## Tl2ZrSe3 (P2_1/m), (0 1 0) facet, 4.0 Å thin film
DFT-PBEsol results
calculated minimum direct energy gap: 1.679 eV

## Cd4ZnSTe4 (R3m), (11-20) surface, 8.9 Å film
vdW-DF2 results
ionization potential: 5.64 eV

## HfTa3C2As2 (P3m1), neutral carbon vacancy (next to 6 Ta), 32-atom supercell, referenced to the pure elements
rev-vdW-DF2 results
remark: doubtful: it includes the strain energy of another functional's geometry
ΔEf: 2.39 eV

## Ti3Ni2 (P4/mmm), (1 1 0) facet, 8.4 Å thin film
AM05 results
E_vac − EF: 3.35 eV

## CdZn5S5Se (Cm), neutral Se-on-S antisite (site 3 of 5), 36-atom cell, from the pure elements
rVV10 results
remark: doubtful: it includes the strain energy of another functional's geometry
ΔEf: 0.59 eV

## CrRhAs (P31m), molybdenum incorporated on the chromium sublattice, 1 of 9 replaced
DFT-PBEsol results
remark: not the ground state
substitutional energy: -0.29 eV

## ordered Hf1.5Zr1.5CP (Cm)
PET-OMAD-S (machine-learned potential) results
Hill-averaged shear modulus GH: 102.7 GPa
Young's modulus (Voigt–Reuss–Hill average): 254.3 GPa
maximum zone-centre vibrational frequency of the computational cell: 627.0 1/cm
formation energy referenced to the Cmcm phases of Zr3CP and Hf3CP: -1.001 meV/atom
VRH Poisson's ratio: 0.239
polycrystalline longitudinal elastic wave velocity vl: 5.650 km s⁻¹

## PtPdSi (Amm2), (0 1 0) facet, 14.9 Å thin film
DFT (r2SCAN) results
remark: doubtful: the cells may differ in a second way, such as a distortion that only some of them made, so their differences needn't come from the stated change
film thickness measured between the outermost atomic centers: 14.00 Å

## ordered TiW0.5Mo0.5C2 (C2/m), (0 1 0) facet, 4.6 Å thin film
DFT (r2SCAN) results
surface energy: 3.26 J m⁻²

## PtNiCu6 (C2/m)
EAM (force field) results
lowest optical phonon frequency at Γ (imaginary shown as negative): 93.70 1/cm

## SrCaZn2As3 (P-1), neutral zinc antisite on the arsenic site (7-fold site), 28-site supercell
DFT (r2SCAN) results
average nearest-neighbor outward relaxation at the defect site: 0.008 Å
displacement d_max of the most displaced host atom: 0.194 Å

## Pd4AgSn (C2/m), (1 0 0) facet, 16.8 Å thin film
DFT (r2SCAN) results
mean nearest-neighbour distance: 2.768 Å
film thickness measured between the outermost atomic centers: 15.40 Å
minimum nearest-neighbour distance: 2.729 Å

## Ca6Sn2NS (Fm-3m), strontium incorporated on the calcium sublattice, 1 of 18 replaced
DFT (r2SCAN) results
a-axis lattice constant: 10.22 Å
mean distance between the dopant and its 2 nearest neighbours: 2.688 Å
relative variation of the volume per atom: 1.239 %

## BaAu2GaAl (P4/nmm), (100) surface, 9.2 Å film
DFT (r2SCAN) results
E_vac − EF: 3.47 eV

## Cu2Al5 (R-3m), neutral Al-on-Cu antisite, 49-atom cell
MS-PBEl results
D(E) averaged from about 0.4 eV below to about 0.4 eV above EF: 0.341 states/eV per atom

## SrSnS2 (P21/m)
DFT (r2SCAN) results
remark: without LO-TO splitting
top zone-centre optical mode: 251 1/cm

## ordered Cs2Cd0.5Zn0.5Pb (C2/m), neutral cadmium vacancy, 32-atom supercell, referenced to the pure elements
r²SCAN+rVV10 results
ΔEf: 1.05 eV

## CoMg4 (Pm-3m)
LAK results
calculated energy band gap: 0.00 eV

## Y3ScC2Se2 (P3m1), (11-20) surface, 9.1 Å film
hybrid DFT (HSE06) results
ionization potential: 4.16 eV

## pyrite-type GeN2, (1 1 0) facet, 5.0 Å thin film
WC results
remark: doubtful: it includes the strain energy of another functional's geometry
surface energy: 2.53 J m⁻²

## BaSbAs (P3m1), (11-20) facet, 7.2 Å thin film
DFT (LDA) results
D(E) averaged from about 0.2 eV below to about 0.2 eV above EF: 0.485 states/eV per atom

## ordered Sn0.4Ge0.6 (I4_1), neutral tin vacancy, 30-site supercell
DFT (r2SCAN) results
D(E) averaged from about 0.4 eV below to about 0.4 eV above EF: 0.238 states/eV per atom

## Pb8Te (I4/mmm), (0 0 1) facet, 5.0 Å thin film
DFT (LDA) results
calculated energy band gap: 0.00 eV

## W3GeSi5, slab cut parallel to the (110) plane, ca. 9 Å thick, outermost germanium exchanged for platinum
DFT-PBEsol results
E_vac − EF: 4.68 eV